[r²SCAN+rVV10] pristine AlN (10-10) facet, C atom (in C2H6N; bonded to 3 H and N; one of 2 alike) of reacted SiMe2(NMe2)2 (split into C4H12NSi (on Al and N) and C2H6N (on Al)), coverage 1.08 × 10¹⁴ cm⁻² (remark: other products may be lower): C-H bond distance = 1.10 Å, C-N bond distance = 1.45 Å, height above the topmost non-hydrogen atom of the adsorbate-free surface = 2.5 Å
[HSE] β-Si3N4, diffusion of interstitial K, path: the lowest for long-range travel along one line, charge +1 (remark: not checked against measurements): migration barrier Em = 0.09 eV, migration volume (positive if pressure raises the barrier) = 0.1 Å^3, slope of migration energy vs. tensile biaxial strain in the (001) plane = -14 meV/%, strain sensitivity of the diffusion (migration) barrier, ∂Em/∂ε, uniaxial stress along [100], tension positive = -4 meV/%
[HSE06 on r²SCAN geometries] amorphous Ga-Zn-O with Ga:Zn = 2:1, Ga atom (neighbours O at 1.83, 1.85, 1.87 and 1.88 Å; nearest metal Ga at 3.03 Å; 4.53 Å from the defect) at an O vacancy (charge +1; the missing O was bonded to 2 Ga and 1 Zn; nearest metals Ga at 1.7 Å, Ga at 1.8 Å, Zn at 2.2 Å, Zn at 3.0 Å and Ga at 3.0 Å) (remark: a learned potential made the glass; this form is never the stable one in HSE06): s-channel spin population in the atom's projector augmented-wave sphere = 0.003 electrons, p-electron spin moment of the atom within its PAW sphere = 0.003 electrons, atomic d spin population ρd within the PAW radius = 0.001 electrons
[RPBE//rev-vdW-DF2] reaction Ru(dmpd)* → Ru(CH3C(CH)CHC(CH2)CH3)* + H* on Ru(0001), dmpd: 2,4-dimethylpentadienyl (remark: this method puts whole depositions too far uphill): ΔE_rxn (species adsorbed separately) = -0.18 eV